(10-11)-oriented BaGaSiH surface (P3m1); r2SCAN+rVV10 (remark: may be polar); γ_surf 0.89 J m⁻²
RuSi31 (I-43m), (310) surface; DFT-r2SCAN (remark: may be polar); γ_surf 1.57 J m⁻²